Crystal  Space group  Functional  Result
ordered Cd0.2Zn0.8S  P3m1  Boltzmann equation in r²SCAN  Wigner coherence term as a fraction of the total lattice thermal conductivity at 300 K (r2SCAN, Boltzmann transport) 1.64 %; κL anisotropy (max/min) at 300 K from the r²SCAN phonon BTE 1.79; r2SCAN phonon thermal conductivity κph in the direction of poorest heat conduction at 300 K 7.30 W/m·K; r2SCAN BTE mode-averaged phonon linewidth normalized by frequency at 300 K 1.84 %; average lattice thermal conductivity at 300 K from the Boltzmann transport equation with r2SCAN 11.16 W/m·K
Sn2Ca3O7  Cmc21  Boltzmann equation in r²SCAN  Wigner coherence term as a fraction of the total lattice thermal conductivity at 300 K (r2SCAN, Boltzmann transport) 13.46 %; κL anisotropy (max/min) at 300 K from the r²SCAN phonon BTE 1.29; worst-direction phonon thermal conductivity kph at 300 K (Boltzmann transport, r2SCAN) 4.11 W/m·K; r2SCAN BTE mode-averaged phonon linewidth normalized by frequency at 300 K 1.99 %; average lattice thermal conductivity at 300 K (r2SCAN) 4.76 W/m·K
HfCa6O8  Fm-3m  Boltzmann equation in r²SCAN  Wigner coherence term as a fraction of the total lattice thermal conductivity at 300 K (r2SCAN, Boltzmann transport) 4.75 %; κL anisotropy (max/min) at 300 K from the r²SCAN phonon BTE 1.00; worst-direction phonon thermal conductivity kph at 300 K (Boltzmann transport, r2SCAN) 7.53 W/m·K; mean phonon Γ/ω (r2SCAN, 300 K) 1.8 %; average lattice thermal conductivity at 300 K (r2SCAN) 7.53 W/m·K
AlInLi2Te4  I-4  Boltzmann equation in r²SCAN  Wigner coherence term as a fraction of the total lattice thermal conductivity at 300 K (r2SCAN, Boltzmann transport) 1.06 %; κL anisotropy (max/min) at 300 K from the r²SCAN phonon BTE 1.39; worst-direction phonon thermal conductivity kph at 300 K (Boltzmann transport, r2SCAN) 4.41 W/m·K; r2SCAN BTE mode-averaged phonon linewidth normalized by frequency at 300 K 1.20 %; average lattice thermal conductivity at 300 K (r2SCAN) 4.98 W/m·K